DFT results

formula & symmetry & case & theory & result \\
\hline
Ba2YPd3Sb4 & C222 & Li substituting for Pd (4-fold site), 1 in 9 & SevenNet-l3i5 (machine-learned potential) & substitution energy E$_{sub}$ 0.05 eV \\
tetragonal HfPd$_2$Au & No. 123 & (110) surface, 4.8 Å thick & r2SCAN+SOC & E$_{vac}$ − E$_F$ 4.47 eV \\
rhombohedral MgSnSi$_2$O$_6$ & No. 146 & - & rev-vdW-DF2 & formation enthalpy -2.50 eV per atom \\
tetragonal YPtAu$_2$ & No. 119 & neutral platinum-on-yttrium antisite defect, supercell size: 36 atoms & r²SCAN & mean outward displacement of first-shell atoms from the defect site -0.051 angstrom; displacement d$_{max}$ of the most displaced host atom 0.099 angstrom \\
trigonal Li$_3$SmBi$_2$ & No. 164 & (11$\bar{2}$0) surface, 9.4 Å thick & PBEsol & computed energy gap 0.00 eV \\
rhombohedral Ta$_2$RhC & No. 166 & neutral vacancy on the carbon sublattice, supercell size: 28 atoms & MS-B86bl & DOS near E$_F$ (about ±0.4 eV) 0.634 states/eV per atom \\
rhombohedral CoNiAl$_6$ & No. 160 & - & PBEsol+DMFT & maximum dynamically screened moment of a d shell in the paramagnetic state 0.830 μB; largest instantaneous d-shell magnetic moment 1.585 μB; quasiparticle mass enhancement 1/Z 1.780 \\
trigonal PoBiBr & No. 156 & freestanding sheet, 1-layer-thick film & r2SCAN+D3(BJ) & formation enthalpy -0.48 eV per atom \\